Simulation summary

Within rMS-RPBEl, trigonal cobalt platinum palladium silicide (CoPtPd2Si5) (No. 156) (-1.5% uniaxial strain along [0001]) is found to have a density of states within about 0.2 eV of the Fermi energy of 0.376 states/eV per atom.

Within r2SCAN+D3(BJ), trigonal hafnium tantalum tin telluride (HfTaSnTe6) (No. 156) (-3% uniaxial strain along [1-100]) is found to have a density of states within about 0.2 eV of the Fermi energy of 0.440 states/eV per atom, an energy relative to the unstrained structure of 5.965 meV/atom and a uniaxial normal stress (compression negative) of -2.142 GPa.

tetragonal RhPdIn2 intermetallic (No. 123) (started as P4/mmm (form 2)) was studied in HSE06 hybrid DFT, where its elastic stiffness constant C13 equals 137.9 GPa, its elastic stiffness constant C33 equals 165.5 GPa, its elastic stiffness constant C44 equals 70.75 GPa, its energy per atom referenced to form 1 in space group P4/mmm equals -10.61 meV/atom, its ν (Hill average) equals 0.369 and its longitudinal wave velocity of the polycrystalline aggregate equals 4.369 km/s.

Within GGA-PBEsol, UCo6Ge6 (P6/mmm) (+2.4% uniaxial strain along [11-20], other dimensions held) (remark: doubtful) is found to have a density of states within about 0.4 eV of the Fermi energy of 1.033 states/eV per atom.

rhombohedral FeK2Se2O6 (No. 166) was studied in B3LYP, where its net magnetization equals 0.36 μB per atom.

Within GGA-PBEsol, tetragonal TaVPd intermetallic (No. 99) (at 1.5 GPa) is found to have a density of states within about 0.2 eV of the Fermi energy of 0.898 states/eV per atom.

tetragonal vanadium cobalt iridium silicide (V2CoIrSi2) (No. 115) was studied in GGA-PBEsol, where its lowest q = 0 optical phonon frequency ν_opt (minus sign if imaginary) equals 98.54 1/cm.

CoNi3Pd2 (P3m1) was studied in GGA-PBEsol, where its density of states within about 0.2 eV of the Fermi energy equals 1.399 states/eV per atom, its degree of spin polarisation around EF equals -64.97 % and its maximum local spin moment equals 1.745 μ_B.

trigonal rubidium sodium arsenide (RbNa5As2) (No. 156) was studied in GGA-PBEsol, where its lowest q = 0 optical phonon frequency ν_opt (minus sign if imaginary) equals 49.69 1/cm.

orthorhombic Al10Pt2WMoTa2 (No. 42) (at 5 GPa) was studied in r2SCAN meta-GGA, where its lattice parameter a equals 7.352 Å, its b equals 7.500 Å, its lattice constant c equals 17.18 Å, its theoretical density equals 9.127 g cm⁻³, its avg. NN distance rNN equals 2.632 Å and its mean bond length between the Ta site and its 12 nearest neighbours equals 2.789 Å.

In2S3 (Cc) was studied in PBEsol+D3, where its electron effective mass equals 0.22 mₑ.

Within PBEsol+SOC, tetragonal U2RuGa8 intermetallic (No. 123) (+0.8% uniaxial strain along [001]) (remark: not the ground state; doubtful) is found to have a net magnetization of 0.21 μB per atom.

rhombohedral zirconium tantalum carbide (Zr3Ta4C7) (No. 160) was studied in MACE-MPA-0 (machine-learned potential), where its ΔHf equals -0.78 eV per atom.

Within GGA-PBEsol, orthorhombic uranium oxide (U3O8) (No. 65) (+0.75% biaxial strain in the (010) plane) is found to have a longest U bond length in the first coordination shell of 2.329 Å and an out-of-plane strain normal to (010) of -0.425 %.

cubic nickel copper oxide (Ni3CuO) (No. 221) was studied in GGA-PBEsol, where its density of states within about 0.2 eV of the Fermi energy equals 0.878 states/eV per atom, its Hill shear modulus equals 54.07 GPa, its Hill Young's modulus EH equals 148.9 GPa, its elastic stiffness constant C11 equals 337.0 GPa, its elastic stiffness constant C12 equals 133.5 GPa and its elastic stiffness constant C44 equals 34.40 GPa.

tetragonal tungsten ruthenium boride (W2RuB2) (No. 127) was studied in MS-B86bl (remark: doubtful: it includes the strain energy of another functional's geometry), where its ΔHf equals -0.23 eV per atom.

hexagonal ytterbium rhodium boride (YbRh3B2) (No. 191) was studied in GGA-PBEsol, where its mean atomic volume equals 12.5 Å³/atom.

trigonal lead cadmium beryllium telluride (Pb2CdBeTe4) (No. 156) was studied in HSE06 hybrid DFT, where its electron effective mass equals 0.54 mₑ.

Within r2SCAN meta-GGA, monoclinic Ni2CoWMoSi4 (No. 5) is found to have a mean atomic volume of 13.9 Å³/atom.

cubic ReSTe (No. 216) (+1% biaxial strain in the (111) plane) was studied in revM06, where its calculated minimum direct band gap equals 2.280 eV.

triclinic C7H3ClN2O2 (No. 2) (at 1.5 GPa) was studied in r2SCAN+D3(BJ) (remark: doubtful), where its directionally averaged hole effective mass (harmonic mean) equals 3.388 mₑ.

Within r2SCAN meta-GGA, orthorhombic Hf2ZrCo intermetallic (No. 36) (-2.4% uniaxial strain along [100], other dimensions held) is found to have an avg. NN distance rNN of 2.553 Å, a shortest center-to-vertex distance in the Zr coordination polyhedron of 2.548 Å and a longest Zr bond length in the first coordination shell of 2.548 Å.

orthorhombic Cr2OTeBr2 (No. 59) (at 1 GPa) was studied in rVV10, where its net magnetization equals 1.03 μB per atom.

Within OFR2, tetragonal La2Pd2Cd intermetallic (No. 127) (remark: doubtful: it includes the strain energy of another functional's geometry) is found to have a ΔHf of -0.76 eV per atom.